According to CCSD(T)//ωB97X-D3(BJ), dissociative electron attachment to gas-phase SiF2I2 yielding I⁻ and SiF2I (remark: not checked against measurements) has a 0 K thermochemical limit for the reaction of 0.20 eV.

According to ωB97M-V//ωB97X-D3(BJ), the gas-phase dissociative electron attachment e⁻ + PMe3 → PMe2⁻ + CH3 (remark: not checked against measurements) has a 0 K thermochemical limit for the reaction of 2.55 eV.

According to ωB97M-V//ωB97X-D3(BJ), the gas-phase dissociative electron attachment e⁻ + HfF2(NMe2) → HfF2⁻ + NMe2 (remark: not checked against measurements) has a 0 K thermochemical limit for the reaction of 3.00 eV.

According to PBE0-D3(BJ)//ωB97X-D3(BJ), the gas-phase dissociative ionization e⁻ + Ni(CO)(PMe3) → Ni(CO) + PMe3⁺ + 2 e⁻ (remark: not checked against measurements) has a 0 K thermochemical limit for the reaction of 9.55 eV.

At the PBE0-D3(BJ)//ωB97X-D3(BJ) level, the gas-phase dissociative ionization e⁻ + ZrCpMe2 → ZrMe2⁺ + Cp + 2 e⁻ (remark: not checked against measurements) shows a 0 K thermochemical limit for the reaction of 10.63 eV.

According to PBE0-D3(BJ)//ωB97X-D3(BJ), the gas-phase dissociative ionization e⁻ + MeNHNH2 → NHMe⁺ (rearranged) + NH2 + 2 e⁻ (parent molecule: methylhydrazine) has a 0 K thermochemical limit for the reaction of 8.72 eV.

According to r²SCAN-D4//ωB97X-D3(BJ), the gas-phase electron-impact dissociative ionization WH2F + e⁻ → H⁺ + WHF + 2e⁻ (remark: not checked against measurements) has a 0 K thermochemical limit for the reaction of 16.63 eV.

According to r²SCAN-D4//ωB97X-D3(BJ), the gas-phase ion-pair formation e⁻ + PH(NHMe)2 → PH(NHMe)⁻ + NHMe⁺ (rearranged) + e⁻ (remark: not checked against measurements) has a 0 K thermochemical limit for the reaction of 8.48 eV.

At the r²SCAN-D4//ωB97X-D3(BJ) level, the electron-induced dipolar dissociation of gaseous TeH(SH) into TeH⁺ and SH⁻ (remark: not checked against measurements) shows a 0 K thermochemical limit for the reaction of 8.94 eV.

At the r²SCAN-D4//ωB97X-D3(BJ) level, dissociative electron attachment to gas-phase SnCl(NH2)2 yielding Cl⁻ and Sn(NH2)2 (remark: not checked against measurements) shows a 0 K thermochemical limit for the reaction of -1.28 eV.

According to B2GP-PLYP-D3(BJ)//ωB97X-D3(BJ), dissociative electron attachment to gas-phase Si(SiH3)Cl3 yielding Si(SiH3)Cl2⁻ + Cl (remark: not checked against measurements) has a 0 K thermochemical limit for the reaction of 2.16 eV.

At the B2GP-PLYP-D3(BJ)//ωB97X-D3(BJ) level, dissociative electron attachment to gas-phase WSCl2 yielding WSCl⁻ + Cl (remark: not checked against measurements; a ground state's spin is unsure) shows a 0 K thermochemical limit for the reaction of 2.53 eV.

According to B2GP-PLYP-D3(BJ)//ωB97X-D3(BJ), the gas-phase dissociative electron attachment e⁻ + Si(iPr)Cl3 → Si(iPr)Cl2 + Cl⁻ (remark: not checked against measurements) has a 0 K thermochemical limit for the reaction of 1.23 eV.

At the B2GP-PLYP-D3(BJ)//ωB97X-D3(BJ) level, the gas-phase dissociative ionization e⁻ + CHCl=CHCl → CHClCH⁺ (rearranged) + Cl + 2 e⁻ (parent molecule: (Z)-1,2-dichloroethylene) (remark: this method's mean absolute error is over its lab check's limit) shows a 0 K thermochemical limit for the reaction of 11.90 eV.

At the ωB97M-V//ωB97X-D3(BJ) level, the gas-phase dissociative electron attachment e⁻ + EtPO3H2 → CH3CHP(O)(OH)2 + H⁻ (parent molecule: ethylphosphonic acid) (remark: not checked against measurements) shows a 0 K thermochemical limit for the reaction of 3.44 eV.

According to PBE0-D3(BJ)//ωB97X-D3(BJ), ion-pair dissociation of gaseous Sb(NH2) into Sb⁺ and NH2⁻ by electron impact (remark: not checked against measurements; a ground state's spin is unsure; an atom's spin-orbit lowering may be too small) has a 0 K thermochemical limit for the reaction of 10.55 eV.

According to B2GP-PLYP-D3(BJ)//ωB97X-D3(BJ), gas-phase AsH2⁺ production via e⁻ + AsH2(NCO) → AsH2⁺ + NCO + 2e⁻ (remark: not checked against measurements) has a 0 K thermochemical limit for the reaction of 12.62 eV.

At the r²SCAN-D4//ωB97X-D3(BJ) level, the gas-phase ion-pair formation e⁻ + ZrF2(NMe2)2 → ZrF2(NMe2)⁺ + NMe2⁻ + e⁻ (remark: not checked against measurements) shows a 0 K thermochemical limit for the reaction of 9.79 eV.

At the B2GP-PLYP-D3(BJ)//ωB97X-D3(BJ) level, gas-phase GeF2⁺ production via e⁻ + GeF2(OH) → GeF2⁺ + OH + 2e⁻ (remark: not checked against measurements) shows a 0 K thermochemical limit for the reaction of 13.44 eV.

At the r²SCAN-D4//ωB97X-D3(BJ) level, the gas-phase dissociative electron attachment e⁻ + GaBr3(thf) → GaBr2(thf)⁻ (as loosely held pieces) + Br (thf: tetrahydrofuran) (remark: not checked against measurements) shows a 0 K thermochemical limit for the reaction of 1.31 eV.

At the r²SCAN-D4//ωB97X-D3(BJ) level, the gas-phase dissociative ionization e⁻ + AlPhCl2 → AlCl2 + Ph⁺ + 2 e⁻ (remark: not checked against measurements) shows a 0 K thermochemical limit for the reaction of 11.96 eV.

According to r²SCAN-D4//ωB97X-D3(BJ), the gas-phase dissociative electron attachment e⁻ + BMe2(OMe) → BMe2 + OCH3⁻ (remark: not checked against measurements) has a 0 K thermochemical limit for the reaction of 4.09 eV.

According to r²SCAN-D4//ωB97X-D3(BJ), the gas-phase dissociative ionization e⁻ + SiCl3I → SiCl2I⁺ + Cl + 2 e⁻ (remark: not checked against measurements) has a 0 K thermochemical limit for the reaction of 12.11 eV.

At the r²SCAN-D4//ωB97X-D3(BJ) level, the CO⁺ + Ru(NH3) + 2e⁻ fragmentation channel of gas-phase Ru(CO)(NH3) under electron impact (remark: not checked against measurements; a ground state's spin is unsure) shows a 0 K thermochemical limit for the reaction of 17.05 eV.

According to r²SCAN-D4//ωB97X-D3(BJ), the gas-phase dissociative ionization e⁻ + ClO2F → ClO2 + F⁺ + 2 e⁻ (remark: not checked against measurements) has a 0 K thermochemical limit for the reaction of 19.75 eV.

At the PBE0-D3(BJ)//ωB97X-D3(BJ) level, the gas-phase ion-pair formation e⁻ + ZnCl(NEt2) → Zn(NEt2)⁺ + Cl⁻ + e⁻ (remark: not checked against measurements) shows a 0 K thermochemical limit for the reaction of 8.05 eV.

At the PBE0-D3(BJ)//ωB97X-D3(BJ) level, the gas-phase DEA channel Si(NH2)3 + e⁻ → Si(NH2)2 + NH2⁻ (remark: not checked against measurements) shows a 0 K thermochemical limit for the reaction of 1.94 eV.

According to B2GP-PLYP-D3(BJ)//ωB97X-D3(BJ), the gas-phase ion-pair formation e⁻ + InCl2(NMe2) → InCl2⁻ + NMe2⁺ + e⁻ (remark: not checked against measurements; a ground state's spin is unsure; the ion is taken intact, though it has a lower isomer) has a 0 K thermochemical limit for the reaction of 7.87 eV.

According to CCSD(T)//ωB97X-D3(BJ), electron-impact ion-pair formation from gas-phase SiHCl2 giving SiCl2⁺ and H⁻ (remark: not checked against measurements) has a 0 K thermochemical limit for the reaction of 10.89 eV.

According to ωB97M-V//ωB97X-D3(BJ), the gas-phase ion-pair formation e⁻ + ZnH(OEt) → Zn(OEt)⁺ + H⁻ + e⁻ (remark: not checked against measurements) has a 0 K thermochemical limit for the reaction of 10.88 eV.

According to B2GP-PLYP-D3(BJ)//ωB97X-D3(BJ), the gas-phase electron-impact dissociative ionization CH2FCH2 + e⁻ → H⁺ + CH2FCH + 2e⁻ (parent molecule: 2-fluoroethyl radical) (remark: not checked against measurements; a ground state's spin is unsure) has a 0 K thermochemical limit for the reaction of 18.17 eV.

According to PBE0-D3(BJ)//ωB97X-D3(BJ), the gas-phase dissociative ionization e⁻ + MgEtCl → MgCl + C2H5⁺ + 2 e⁻ (remark: not checked against measurements) has a 0 K thermochemical limit for the reaction of 10.40 eV.